First-principles data

DFT (r2SCAN) predicts that ScHfCu2As3 [R3m, no. 160] has a cell volume per atom of 17.9 Å³/atom. DFT (r2SCAN) gives B7AsP6 [P3m1] a cell volume per atom of 12.0 Å³/atom.